DFT results

* reaction CCHCH₂CO* + O* → CCHCHCO* + OH* on the Ru(0001) surface: optB88-vdW//rev-vdW-DF2 (remark: the same calculation in rev-vdW-DF2 missed its lab check) activation energy E_a (reference: reactants adsorbed separately) 1.31 eV
* Al(CH₃)₃(a) + MoBr₄(a) → Al(CH₃)₃Br(a) + MoBr₃(a) on a Mo(110) surface: rev-vdW-DF2 (remark: this method missed its lab check; close to its periodic image, so may depend on the cell's size; only an estimate, as no saddle converged; a reactant or product has no intact minimum) activation energy E_a (reference: reactants adsorbed separately) 0.27 eV